Calculated properties

tetragonal Rb2Li10Ca7B48F12 [P4/mmm, no. 123] by r2SCAN+rVV10 → shear modulus 65 GPa, Young's modulus 160 GPa
Ti9N [P-3m1] by DFT-r2SCAN → shear modulus 53 GPa, Young's modulus 140 GPa
trigonal Cr2WO6 [P321, no. 150] by r2SCAN+U → shear modulus 114 GPa, Young's modulus 290 GPa
Mg5CdO6 [C2/m] by DFT-r2SCAN → shear modulus 108 GPa, Young's modulus 265 GPa
orthorhombic W3Co5B2 [Cmmm, no. 65] by DFT-r2SCAN → shear modulus 133 GPa, Young's modulus 345 GPa
rhombohedral perovskite LaCuO3 by r2SCAN+U → shear modulus 71 GPa, Young's modulus 187 GPa
orthorhombic BaSbF5 [Pbcm, no. 57] by r2SCAN+rVV10 → shear modulus 19 GPa, Young's modulus 48 GPa
Mg2CdTe3 [Cc] by r2SCAN+rVV10 → shear modulus 13 GPa, Young's modulus 36 GPa